First-principles data

When [Ga(C2H3N3)2(OH)(H2O)3]²⁺ in aqueous solution (octahedral, singlet, ligand bound by 2 ring N, protonated at ring N ×2; ligand, in any protonation state: 1,2,4-triazole) is calculated with ωB97M-V/SMD//B3LYP-D4 with no outer waters, the HOMO energy level (E_HOMO) is -10.780 eV, the lowest unoccupied MO energy (orbital may be spatially diffuse) is 0.463 eV, the ΔG_solv (implicit solvent) is -771.2 kJ/mol and the μ (center-of-mass origin) is 3.01 D.
When [Ta(HPO4)(H2PO4)(OH)3]⁻ dissolved in water (distorted octahedral, singlet, ligand bound by 3 phosphoryl O, protonated at phosphoryl O ×3; ligand, in any protonation state: phosphate) is calculated with ωB97M-V/SMD//B3LYP-D4 with no outer waters, the HOMO energy level (E_HOMO) is -10.776 eV, the lowest unoccupied MO energy (orbital may be spatially diffuse) is 0.710 eV, the ΔG_solv (implicit solvent) is -290.9 kJ/mol and the μ (center-of-mass origin) is 11.18 D.
We ran ωB97M-V/SMD//B3LYP-D4 with no outer waters on [Sc(C2H7O7P2)(H2O)6]²⁺ in aqueous solution (square antiprismatic, singlet, ligand bound by 2 phosphoryl O, protonated at alcohol O and phosphoryl O ×3; ligand, in any protonation state: 1-hydroxyethane-1,1-diphosphonate) and found that its HOMO energy level (E_HOMO) is -10.516 eV, its lowest unoccupied MO energy (orbital may be spatially diffuse) is 0.357 eV, its ΔG_solv (implicit solvent) is -858.2 kJ/mol and its μ (center-of-mass origin) is 20.28 D.
When the Ru(C2O4)3³⁻ ion in water solution (octahedral, doublet, ligand bound by 6 carboxyl O; ligand, in any protonation state: oxalate) is calculated with ωB97M-V/SMD//B3LYP-D4 with no outer waters, the HOMO energy level (E_HOMO) is -8.585 eV, the lowest unoccupied MO energy (orbital may be spatially diffuse) is -0.428 eV, the ΔG_solv (implicit solvent) is -1385.7 kJ/mol and the μ (center-of-mass origin) is 0.04 D.
We ran ωB97M-V/SMD//B3LYP-D4 with no outer waters on aqueous [Ir(C6H5N3)(H2O)5]³⁺ (octahedral, singlet, ligand bound by 1 ring N, protonated at ring N; ligand, in any protonation state: benzotriazole) and found that its HOMO energy level (E_HOMO) is -9.416 eV, its lowest unoccupied MO energy (orbital may be spatially diffuse) is -0.114 eV, its ΔG_solv (implicit solvent) is -1772.4 kJ/mol and its μ (center-of-mass origin) is 11.85 D.
When aqueous [Ru(C3H4N2)2(H2O)4]²⁺ (octahedral, singlet, ligand bound by 2 ring N, protonated at ring N ×2; ligand, in any protonation state: pyrazole) is calculated with ωB97M-V/SMD//B3LYP-D4 with no outer waters, the HOMO energy level (E_HOMO) is -8.007 eV, the lowest unoccupied MO energy (orbital may be spatially diffuse) is 0.454 eV, the ΔG_solv (implicit solvent) is -786.0 kJ/mol and the μ (center-of-mass origin) is 9.40 D.
When aqueous [Pb(C2H7NO)2(H2O)]²⁺ (roughly square pyramidal, singlet, ligand bound by 2 alcohol OH and 2 amine N, protonated at coordinated alcohol O ×2; ligand, in any protonation state: ethanolamine) is calculated with ωB97M-V/SMD//B3LYP-D4 with no outer waters, the HOMO energy level (E_HOMO) is -9.972 eV, the lowest unoccupied MO energy (orbital may be spatially diffuse) is 0.617 eV, the ΔG_solv (implicit solvent) is -817.8 kJ/mol and the μ (center-of-mass origin) is 4.29 D.
We ran ωB97M-V/SMD//B3LYP-D4 with no outer waters on [In(C3H4N2)2(OH)(H2O)3]²⁺ in aqueous solution (octahedral, singlet, ligand bound by 2 ring N, protonated at ring N ×2; ligand, in any protonation state: imidazole) and found that its HOMO energy level (E_HOMO) is -9.454 eV, its lowest unoccupied MO energy (orbital may be spatially diffuse) is 0.213 eV, its ΔG_solv (implicit solvent) is -783.8 kJ/mol and its μ (center-of-mass origin) is 6.18 D.